We ran r2SCANh on Sc4C3 (I-43d) (-2.4% biaxial strain in the (110) plane) and found that its calculated bandgap is 0.9 eV. When HfZr2TiO8 (C222) (+3% equibiaxial strain in (010)) is calculated with WC, the calculated bandgap is 2.7 eV.